Task: estimate the r²SCAN+rVV10 result for Pb_Ge⁰ in PbGe2Br6 [R-3m, no. 166] (36-atom simulation cell) (remark: doubtful: the cells may differ in a second way, such as a distortion that only some of them made, so their differences needn't come from the stated change).
Answer: largest displacement of a host atom 0.190 Å

Task: estimate the DFT-r2SCAN result for C_i⁰ in TiHf4CN4 [I4/m, no. 87] (30-atom simulation cell).
Answer: largest displacement of a host atom 0.636 Å

Task: estimate the DFT-r2SCAN result for H_i⁰ in ordered Si0.5Ge0.5 [R3, no. 146] (48-atom simulation cell).
Answer: largest displacement of a host atom 0.474 Å

Task: estimate the DFT-r2SCAN result for B_i⁰ in Cu2Fe2La3Si4 [Immm, no. 71] (33-atom simulation cell).
Answer: largest displacement of a host atom 0.165 Å